Computed values

formula  system  method  Bi self-force constant (same in all directions) [eV/Å²]
B1 magnesium monoxide  bismuth at the magnesium position, defect charge of +3  DFT-PBEsol  36.6